DFT results

Formula & Case & Functional & Remark & Lower limit of log10 of the uptake rate on Cu(111) over that on methylated SiO2 (150 °C) & Lower limit of log10 of the uptake rate on Cu(111) over that on methylated SiO2 (250 °C) & Lower limit of log10 of the uptake rate on Cu(111) over that on methylated SiO2 (350 °C) & Upper limit of log10 of the uptake rate on Cu(111) over that on methylated SiO2 (150 °C) & Upper limit of log10 of the uptake rate on Cu(111) over that on methylated SiO2 (250 °C) & Upper limit of log10 of the uptake rate on Cu(111) over that on methylated SiO2 (350 °C) \\
\hline
bare Cu(111) versus amorphous SiO2 with 4.1 Si-CH3 per nm² & initial uptake of HfCl4 with no inhibitor, precursor at 10 Pa & transition-state theory on rev-vdW-DF2//r²SCAN+rVV10 (no better than guessing on published processes) & this method missed its lab check on sticking probabilities; first steps on ideal surfaces, not a film's selectivity; one patch of a glass that a learned potential made; the limits are for a further step that takes 1 s or no time; the slab may have a lower form; this approach missed its lab check on selectivity & 8.6 & 4.6 & 1.9 & 17.4 & 14.8 & 12.9 \\